DFT results

amorphous SiO$_{2}$ with 4.1×10¹⁴ OH/cm², reaction C6H6O3P* + H* → PhPO3H2 at a full inhibitor layer of phenylphosphonic acid (bound by PhPO3H2 + OH* → PC6H6O3* + H2O; 3.4 per nm²), 1.45 nm² periodic slab model
functional: transition-state theory on optB88-vdW//r²SCAN+rVV10
remark: r2SCAN+rVV10 missed its lab check on layers' densities and losses; one patch of a glass that a learned potential made; the loss may only thin the layer; the saddle may be that of another motion; the slab has a lower form
common logarithm of the net per-site reaction rate in s⁻¹ at 150 °C, competition from other reactions ignored: -22.0
common logarithm of the net per-site reaction rate in s⁻¹ at 250 °C, competition from other reactions ignored: -13.8
common logarithm of the net per-site reaction rate in s⁻¹ at 350 °C, competition from other reactions ignored: -8.2
common logarithm of the net per-site reaction rate in s⁻¹ at 450 °C, competition from other reactions ignored: -4.2

Si(100)-2×1:H, with a single H on every dimer atom, reaction Si-H* + Mo(NtBu)2(NMe2)2 → Si-NMe2* + MoH(NtBu)2(NMe2) (Mo(NtBu)2(NMe2)2 = bis(tert-butylimido)bis(dimethylamido)molybdenum), 2.36 nm² periodic slab model
functional: optB88-vdW//r²SCAN+rVV10
remark: r2SCAN+rVV10 missed its lab check on barriers; a lower path may exist
activation energy from the adsorbed state: 0.85 eV
apparent activation energy relative to the separated reactants: -0.04 eV

amorphous MoO3 with 4.1 OH per nm² (a model of molybdenum's native oxide), reaction Ru(tmm)(CO)3 → Ru(tmm)(CO)2* + CO (Ru(tmm)(CO)3 = tricarbonyl(trimethylenemethane)ruthenium) at a full inhibitor layer of butanethiol (bound by BuSH + OH* → C4H9S* + H2O; 4.1 per nm²), less one molecule per cell,, 1.46 nm² cell, gas at 10 Pa
functional: transition-state theory on r²SCAN+rVV10
remark: not checked against measurements; from a constrained structure, not a true saddle; one patch of a glass that a learned potential made; with estimated vibrations
common logarithm of the net per-site reaction rate in s⁻¹ at 150 °C, competition from other reactions ignored: -16.8
common logarithm of the net per-site reaction rate in s⁻¹ at 250 °C, competition from other reactions ignored: -13.5
common logarithm of the net per-site reaction rate in s⁻¹ at 350 °C, competition from other reactions ignored: -11.2

amine-functionalized monoclinic HfO$_{2}$(001) bearing 3.8 bridging NH$_{2}$ and 3.8 bridging OH groups per square nanometer, reaction MoOCl4 → MoOCl3* + Cl*, 1.06 nm² periodic slab model
functional: r²SCAN+rVV10
remark: the slab has a lower form
bond distance of the new Mo-O bond in the final state: 1.91 Å
bond distance of the new Cl-Hf bond in the final state: 2.61 Å

amorphous Si3N4 with 4.3 NH2 and 4.3 NH per nm², carrying the product of N-H* + Ru(acac)3 → N-Ru(acac)2* + Hacac, reaction Ru(acac)2* + H2 → RuH(acac)* + Hacac, 2.33 nm² periodic slab model
functional: rev-vdW-DF2//r²SCAN+rVV10
remark: not checked against measurements; its edge-sharing tetrahedra may be unusually reactive; one patch of a glass that a learned potential made; the slab has a lower form
reaction energy to the adsorbed products, relative to the separated reactants: 0.75 eV
reaction energy to the fully separated products, referenced to the separated reactants: 1.81 eV
byproduct desorption energy, E$_{des}$: 1.06 eV

W(110), with half a layer of O in threefold hollows (2×1), reaction Ru(tmm)(CO)3 → Ru(tmm)(CO)2* + CO* (Ru(tmm)(CO)3 = tricarbonyl(trimethylenemethane)ruthenium), 1.13 nm² cell, gas at 10 Pa
functional: transition-state theory on optB88-vdW//r²SCAN+rVV10
remark: r2SCAN+rVV10 missed its lab check on sticking probabilities; a bond of the adsorbed molecule is much longer than in the gas; a lower path may exist; a lower, reacted state exists; the saddle may be that of another motion
Arrhenius E$_{a}$ of the reaction from the adsorbed state at 250 °C: 0.18 eV
log10 of the rate constant from the adsorbed state in s⁻¹ at 250 °C: 11.2
log10 of the forward turnover frequency in s⁻¹ at 250 °C, neglecting the reverse reaction: 2.7

Cl-covered Cu(100) (θ = 0.5 ML, fourfold hollow, c(2×2)), MoO2Cl2 adsorbed, 1.01 nm² periodic slab model
functional: transition-state theory on optB88-vdW//r²SCAN+rVV10
remark: not checked against measurements
base-10 logarithm of the rate constant for desorption of the intact molecule in s⁻¹ at 150 °C: 11.9
base-10 logarithm of the rate constant for desorption of the intact molecule in s⁻¹ at 250 °C: 12.7

Ru(0001) with a (2×2) overlayer of 0.25 ML O in hcp hollow sites, tetrakis(dimethylamido)hafnium adsorbed on a full inhibitor layer of (dimethylamino)trimethylsilane (bound by SiMe3(NMe2) → SiC3H9* + C2H6N*; 1.1 per nm²), less one molecule per cell,, at a gas pressure of 10 Pa, in a 1.76 nm² simulation cell
functional: transition-state theory on rev-vdW-DF2//r²SCAN+rVV10
remark: not checked against measurements; with estimated vibrations
log10 of the fractional coverage of physisorbed or chemisorbed intact molecules in equilibrium with the gas at 250 °C, not counting reactions: 0.0

amorphous Al$_{2}$O$_{3}$ with 7.2×10¹⁴ OH/cm², reaction O-[C3H9Si]* + WF6 → O-WF5* + [C3H9Si]F at a full inhibitor layer of (dimethylamino)trimethylsilane (bound by SiMe3(NMe2) + H* → SiC3H9* + C2H7N; 2.7 per nm²), 1.11 nm² periodic slab model
functional: r²SCAN+rVV10
remark: one patch of a glass that a learned potential made; the slab has a lower form
atoms-in-molecules (AIM) charge of the reacting O atom at the transition state: -1.34 e
atoms-in-molecules (AIM) charge of the reacting Si atom at the transition state: 3.00 e
atoms-in-molecules (AIM) charge of the reacting W atom at the transition state: 3.41 e
atoms-in-molecules (AIM) charge of the reacting F atom at the transition state: -0.80 e

Si$_{0.5}$Ge$_{0.5}$(100) with OH on each dimer's Si and H on its Ge, on alternate sides of the row, full inhibitor layer of butanethiol (bound by BuSH → C4H9S* + H*, opening a bond of the surface), supercell area 1.22 nm², surface density 1.6 molecules per nm²
functional: rev-vdW-DF2//r²SCAN+rVV10
remark: r2SCAN+rVV10 missed its lab check on layers' densities and losses; one more molecule would fit; this layer may not form
mean energy of reaction per molecule: -0.83 eV

amorphous TiO2 with 4.1 OH per nm², carrying the product of O-H* + Ru(acac)3 → O-Ru(acac)2* + Hacac, reaction Ru(acac)2* + H2 → RuH(acac)* + Hacac, 1.46 nm² periodic slab model
functional: HSE06-D3(BJ)//r²SCAN+rVV10
remark: not checked against measurements; one patch of a glass that a learned potential made; the precursor's own reaction is doubtful; the saddle covers only part of the step
activation energy from the adsorbed state: 1.44 eV
apparent activation energy relative to the separated reactants: 1.30 eV

bare cubic TaN(100), distorted, reaction HfCl4 → HfCl3* + Cl* at a full inhibitor layer of 3-hexyne (bound by hexyne → C6H9* + ½ H2; 3.2 per nm²), 1.54 nm² cell, gas at 10 Pa
functional: transition-state theory on rev-vdW-DF2//r²SCAN+rVV10
remark: not checked against measurements; from a constrained structure, not a true saddle; its electronic state is in doubt; the ideal slab's distortion is peculiar to this cell; the inhibitors move aside, over an unknown barrier; the product can fall back, so it assumes a further step that takes 1 s; with estimated vibrations
common logarithm of the net per-site reaction rate in s⁻¹ at 150 °C, competition from other reactions ignored: -24.1
common logarithm of the net per-site reaction rate in s⁻¹ at 250 °C, competition from other reactions ignored: -22.2
common logarithm of the net per-site reaction rate in s⁻¹ at 350 °C, competition from other reactions ignored: -20.9

H/O/TiN(111) with a full O layer on the next-layer N sites and an H:O ratio of 1:3, H sitting on O, reaction O-H* + Hf(OiPr)4 → O-Hf(OiPr)3* + iPrOH (Hf(OiPr)4 = tetraisopropoxohafnium), 1.62 nm² periodic slab model
functional: optB88-vdW//r²SCAN+rVV10
remark: r2SCAN+rVV10 missed its lab check on barriers; a lower path may exist
activation energy from the adsorbed state: 0.12 eV
apparent activation energy relative to the separated reactants: -2.84 eV

OH-terminated disordered RuO$_{2}$ layer on Ru(0001) at 3.8 OH/nm², modelling native ruthenium oxide, reaction Ru(EtCp)2 → C14H17Ru* + H* (by C-H scission; Ru(EtCp)2 = bis(ethylcyclopentadienyl)ruthenium) at a full inhibitor layer of acetic acid (bound by AcOH + OH* → C2H3O2* + H2O; 3.8 per nm²), less one molecule per cell,, 1.57 nm² periodic slab model
functional: optB88-vdW//r²SCAN+rVV10
remark: not checked against measurements; from a constrained structure, not a true saddle; its electronic state is in doubt; one patch of a glass that a learned potential made; the reference layer relaxed to a lower form
apparent activation energy relative to the separated reactants: 0.63 eV
activation energy from the adsorbed state: 1.76 eV
inhibitor-induced shift in transition-state energy (inhibited minus uninhibited surface, each at its best site): 1.16 eV

amorphous WO3 with 4.1 OH per nm² (a model of tungsten's native oxide), carrying the product of O-H* + Ru(dmpd)2 → O-Ru(dmpd)* + Hdmpd, H2 adsorbed, at a gas pressure of 10 Pa, in a 1.46 nm² simulation cell
functional: transition-state theory on rev-vdW-DF2//r²SCAN+rVV10
remark: not checked against measurements; one patch of a glass that a learned potential made; the precursor's own reaction is doubtful
log10 of the fractional coverage of physisorbed or chemisorbed intact molecules in equilibrium with the gas at 250 °C, not counting reactions: -7.0

(2×1)-O/Mo(110) with 1/2 ML of O at 3-fold sites, reaction [C6H6N]* + HfCl4 → Cl* + [C6H6N]HfCl3* at a full inhibitor layer of aniline (bound by aniline → C6H6N* + ½ H2; 3.9 per nm²), 1.82 nm² periodic slab model
functional: rev-vdW-DF2//r²SCAN+rVV10
remark: not checked against measurements
reaction energy to the adsorbed products, relative to the separated reactants: -0.57 eV
reaction energy to the fully separated products, referenced to the separated reactants: 1.45 eV

amorphous InGaZnO$_{4}$ with 6.9×10¹⁴ OH/cm², tricarbonyl(2,3-dimethylbutadiene)ruthenium adsorbed, 1.16 nm² periodic slab model
functional: r²SCAN+rVV10
remark: one patch of a glass that a learned potential made; the slab has a lower form
shortest adsorbate–surface O–H distance (O of the adsorbate, H of the surface): 2.09 Å
adsorbate net charge from Bader analysis: 0.01 e

hydroxylated m-ZrO$_{2}$($\bar{1}$11) with 4.5 bridging OH/nm², reaction [C5H7O2]* + Zr(NMe2)4 → NMe2* + [C5H7O2]Zr(NMe2)3* (Zr(NMe2)4 = tetrakis(dimethylamido)zirconium) at a full inhibitor layer of acetylacetone (enol) (bound by Hacac + OH* → C5H7O2* + H2O; 3.0 per nm²), 1.33 nm² periodic slab model
functional: r²SCAN+rVV10
remark: an unconfirmed saddle
Zr–O distance between the reacting atoms in the transition state: 4.28 Å
TS N···Zr distance, shorter reacting contact: 2.74 Å
max of the two reacting N-Zr distances at the TS: 2.83 Å

wurtzite CoO(0001) with 5.7 bridging OH per nm² (a model of cobalt's native oxide), tetrakis(dimethylamido)hafnium adsorbed on a full inhibitor layer of ethanol (bound by EtOH + OH* → C2H5O* + H2O; 5.7 per nm²), less one molecule per cell,, 1.40 nm² cell, gas at 10 Pa
functional: transition-state theory on HSE06-D3(BJ)//r²SCAN+rVV10
remark: not checked against measurements; with estimated vibrations
log10 of the fractional coverage of physisorbed or chemisorbed intact molecules in equilibrium with the gas at 250 °C, not counting reactions: -9.1

amorphous MoO3 with 4.1 OH per nm² (a model of molybdenum's native oxide) versus amorphous SiO2 with 4.1 OH per nm², initial uptake of (1,3-cyclohexadiene)(p-cymene)ruthenium with no inhibitor, precursor at 10 Pa
functional: transition-state theory on r²SCAN+rVV10 (no better than guessing on published processes)
remark: this method missed its lab check on sticking probabilities; first steps on ideal surfaces, not a film's selectivity; one patch of a glass that a learned potential made; the limits are for a further step that takes 1 s or no time; the slab has a lower form; this approach missed its lab check on selectivity; uptake on SiO2 may be too low; uptake on oxidised Mo is rough
lower bound on log₁₀(r_Mo,ox/r_SiO$_{2}$) for oxidized Mo at 150 °C: 1.3
lower bound on log₁₀(r_Mo,ox/r_SiO$_{2}$) for oxidized Mo at 250 °C: -2.4
lower bound on log₁₀(r_Mo,ox/r_SiO$_{2}$) for oxidized Mo at 350 °C: -1.9
upper limit of the common logarithm of the ratio of the uptake rate on oxidized molybdenum to that on SiO$_{2}$ at 150 °C: 7.1
upper limit of the common logarithm of the ratio of the uptake rate on oxidized molybdenum to that on SiO$_{2}$ at 250 °C: 9.6
upper limit of the common logarithm of the ratio of the uptake rate on oxidized molybdenum to that on SiO$_{2}$ at 350 °C: 8.5

fully OH-covered 4H-SiC(0001) with one OH on each top Si site, reaction O-H* + HfCp(NMe2)3 → O-Hf(NMe2)3* + CpH (HfCp(NMe2)3 = (cyclopentadienyl)tris(dimethylamido)hafnium), 0.98 nm² periodic slab model
functional: r²SCAN+rVV10
remark: not checked against measurements; on the hexagonally stacked one of this polytype's two terraces; other bonds change too
reaction energy to the fully separated products, referenced to the separated reactants: -1.12 eV